Computed values

At the r2SCAN level, intermetallic Gd3Rh2Tl3 (P-62m) (remark: the magnetic order is undecided) shows a maximum local moment m_max of 7.09 μ_B, a saturation magnetisation μ_0M_s of 0.45 T, a modulus of the electron spin polarization P(E_F) of 5 % and an energy advantage of parallel spin alignment over the best alternative arrangement of -3 meV per magnetic atom.
According to r2SCAN, Mn3Ge5Br16 (C2/m) (remark: the magnetic order is undecided) has a maximum local moment m_max of 4.51 μ_B, a saturation magnetisation μ_0M_s of 0.08 T and an energy advantage of parallel spin alignment over the best alternative arrangement of -1 meV per magnetic atom.
According to r²SCAN+U, calcium copper vanadium oxide (Ca15Cu16VO32) (Fmm2) (remark: the magnetic order is undecided) has a maximum local moment m_max of 1.50 μ_B, a saturation magnetisation μ_0M_s of 0.03 T and a modulus of the electron spin polarization P(E_F) of 0.00 %.
According to r2SCAN, intermetallic Mn2Ru3Ga4 (P-3m1) has a maximum local moment m_max of 3.60 μ_B, a saturation magnetisation μ_0M_s of 0.00 T, a modulus of the electron spin polarization P(E_F) of 0.00 % and an energy advantage of parallel spin alignment over the best alternative arrangement of -142 meV per magnetic atom.
At the r2SCAN level, intermetallic Mn6Ga29 (P-1) shows a maximum local moment m_max of 1.81 μ_B, a saturation magnetisation μ_0M_s of 0.00 T and a modulus of the electron spin polarization P(E_F) of 0.00 %.
At the r2SCAN level, UHf3N4 (R-3m) (remark: the magnetic order is undecided) shows a maximum local moment m_max of 1.59 μ_B, a saturation magnetisation μ_0M_s of 0.24 T, a modulus of the electron spin polarization P(E_F) of 19 % and an energy advantage of parallel spin alignment over the best alternative arrangement of 0.0 meV per magnetic atom.
At the r²SCAN+rVV10 level, Cr3Nb5Se20 (Pm) (remark: the magnetic order is undecided) shows a maximum local moment m_max of 2.83 μ_B, a saturation magnetisation μ_0M_s of 0.17 T, a modulus of the electron spin polarization P(E_F) of 1 % and an energy advantage of parallel spin alignment over the best alternative arrangement of 0.0 meV per magnetic atom.
At the r2SCAN level, PdGe15Te8Se8 (P1) shows a maximum local moment m_max of 0.46 μ_B, a saturation magnetisation μ_0M_s of 0.00 T, a modulus of the electron spin polarization P(E_F) of 0.00 % and an energy advantage of parallel spin alignment over the best alternative arrangement of -19 meV per magnetic atom.
Experimentally, Co2FeO4 (spinel, Fd-3m) has a saturation moment per atom of 0.143 μB. At the r²SCAN+U level, iron cobaltite (Imma) shows a maximum local moment m_max of 3.98 μ_B, a saturation magnetisation μ_0M_s of 0.33 T and an energy advantage of parallel spin alignment over the best alternative arrangement of -79 meV per magnetic atom.
At the r2SCAN level, yttrium aluminum telluride (Y7Al2Te2) (Imm2) shows a maximum local moment m_max of 0.21 μ_B, a saturation magnetisation μ_0M_s of 0.00 T, a modulus of the electron spin polarization P(E_F) of 0.00 % and an energy advantage of parallel spin alignment over the best alternative arrangement of -12 meV per magnetic atom.
At the PBE0 level, calcium europium titanium fluoride (Ca3EuTi8F40) (Cm) (remark: the magnetic order is undecided) shows a maximum local moment m_max of 6.74 μ_B and a saturation magnetisation μ_0M_s of 0.10 T.
According to r²SCAN+U, nickel rhodium vanadium oxide (Ni8Rh15VO32) (Cm) (remark: the magnetic order is undecided) has a maximum local moment m_max of 1.64 μ_B, a saturation magnetisation μ_0M_s of 0.11 T and an energy advantage of parallel spin alignment over the best alternative arrangement of -7 meV per magnetic atom.
At the r²SCAN+rVV10 level, intermetallic Y2MoRu3 (R-3m) (remark: the magnetic order is undecided) shows a maximum local moment m_max of 0.30 μ_B, a saturation magnetisation μ_0M_s of 0.08 T, a modulus of the electron spin polarization P(E_F) of 8 % and an energy advantage of parallel spin alignment over the best alternative arrangement of 0.0 meV per magnetic atom.
At the r²SCAN+rVV10 level, gadolinium oxynitrate (Aem2) shows a maximum local moment m_max of 6.84 μ_B, a saturation magnetisation μ_0M_s of 0.00 T and an energy advantage of parallel spin alignment over the best alternative arrangement of -4 meV per magnetic atom.
At the r²SCAN+U level, Ca4Mn3SbO12 (P-1) shows a maximum local moment m_max of 3.09 μ_B, a saturation magnetisation μ_0M_s of 0.53 T, a modulus of the electron spin polarization P(E_F) of 100 % and an energy advantage of parallel spin alignment over the best alternative arrangement of 23 meV per magnetic atom.
According to r2SCAN, AgCr(SO4)2 (C2/m) has a maximum local moment m_max of 2.40 μ_B, a saturation magnetisation μ_0M_s of 0.00 T and an energy advantage of parallel spin alignment over the best alternative arrangement of -4 meV per magnetic atom.
At the r2SCAN level, nickel molybdenum selenide (Ni2Mo3Se4) (P-1) (remark: the magnetic order is undecided) shows a maximum local moment m_max of 1.01 μ_B, a saturation magnetisation μ_0M_s of 0.16 T, a modulus of the electron spin polarization P(E_F) of 36 % and an energy advantage of parallel spin alignment over the best alternative arrangement of 1 meV per magnetic atom.
According to r2SCAN, UFe2SiC (Cmcm) has a maximum local moment m_max of 1.87 μ_B, a saturation magnetisation μ_0M_s of 0.00 T, a modulus of the electron spin polarization P(E_F) of 0.00 % and an energy advantage of parallel spin alignment over the best alternative arrangement of -32 meV per magnetic atom.
At the PBE0 level, Ti2NbO6 (P42/mnm) shows a maximum local moment m_max of 0.64 μ_B, a saturation magnetisation μ_0M_s of 0.00 T and an energy advantage of parallel spin alignment over the best alternative arrangement of -7 meV per magnetic atom.
According to r²SCAN+rVV10, FeSb3O7 (C222_1) has a maximum local moment m_max of 3.78 μ_B, a saturation magnetisation μ_0M_s of 0.00 T and an energy advantage of parallel spin alignment over the best alternative arrangement of -107 meV per magnetic atom.
According to r2SCAN, nickel tin phosphide (Ni7SnP2) (I4/mmm) has a maximum local moment m_max of 0.05 μ_B, a saturation magnetisation μ_0M_s of 0.03 T and a modulus of the electron spin polarization P(E_F) of 1 %.
According to r2SCAN, intermetallic Fe3Ni5 (I4/mmm) has a maximum local moment m_max of 3.14 μ_B, a saturation magnetisation μ_0M_s of 1.64 T, a modulus of the electron spin polarization P(E_F) of 50 % and an energy advantage of parallel spin alignment over the best alternative arrangement of 57 meV per magnetic atom.
At the r²SCAN+U level, bismuth nickel vanadium oxide (BiNiVO5) (P-1) shows a maximum local moment m_max of 1.70 μ_B, a saturation magnetisation μ_0M_s of 0.00 T and an energy advantage of parallel spin alignment over the best alternative arrangement of -1 meV per magnetic atom.
At the r2SCAN level, lithium manganese nitride (Li2Mn4N3) (P2_1/c) shows a maximum local moment m_max of 3.11 μ_B, a saturation magnetisation μ_0M_s of 0.00 T, a modulus of the electron spin polarization P(E_F) of 0.00 % and an energy advantage of parallel spin alignment over the best alternative arrangement of -298 meV per magnetic atom.
According to r2SCAN, LaCoAsH (P4/nmm) has a maximum local moment m_max of 1.23 μ_B, a saturation magnetisation μ_0M_s of 0.00 T, a modulus of the electron spin polarization P(E_F) of 0.00 % and an energy advantage of parallel spin alignment over the best alternative arrangement of -7 meV per magnetic atom.
According to r2SCAN, EuRh2B2N (I4/mmm) has a maximum local moment m_max of 6.56 μ_B, a saturation magnetisation μ_0M_s of 1.06 T, a modulus of the electron spin polarization P(E_F) of 70 % and an energy advantage of parallel spin alignment over the best alternative arrangement of 17 meV per magnetic atom.
According to r2SCAN, intermetallic NiRu3 (Fm-3m) has a maximum local moment m_max of 1.14 μ_B, a saturation magnetisation μ_0M_s of 0.62 T, a modulus of the electron spin polarization P(E_F) of 4 % and an energy advantage of parallel spin alignment over the best alternative arrangement of 36 meV per magnetic atom.
At the r2SCAN level, zirconium iron silicide (Zr2Fe3Si) (P6_3/mmc) shows a maximum local moment m_max of 2.23 μ_B, a saturation magnetisation μ_0M_s of 0.59 T, a modulus of the electron spin polarization P(E_F) of 30 % and an energy advantage of parallel spin alignment over the best alternative arrangement of 9 meV per magnetic atom.
At the r2SCAN level, calcium copper manganese sulfide (Ca7Cu16MnS16) (P-3m1) shows a maximum local moment m_max of 4.43 μ_B, a saturation magnetisation μ_0M_s of 0.00 T and an energy advantage of parallel spin alignment over the best alternative arrangement of -3 meV per magnetic atom.
At the HSE06 level, Fe11O12 (P-1) shows a maximum local moment m_max of 3.74 μ_B, a saturation magnetisation μ_0M_s of 0.30 T and an energy advantage of parallel spin alignment over the best alternative arrangement of -38 meV per magnetic atom.
At the r²SCAN+rVV10 level, barium iridium oxide (Ba2IrO5) (Pnma) shows a maximum local moment m_max of 1.01 μ_B, a saturation magnetisation μ_0M_s of 0.00 T and an energy advantage of parallel spin alignment over the best alternative arrangement of -66 meV per magnetic atom.
According to r²SCAN+U, praseodymium molybdenum oxide (PrMoO4) (C2/c) (remark: 4f moments left out) has a maximum local moment m_max of 0.48 μ_B, a saturation magnetisation μ_0M_s of 0.00 T and an energy advantage of parallel spin alignment over the best alternative arrangement of -3 meV per magnetic atom.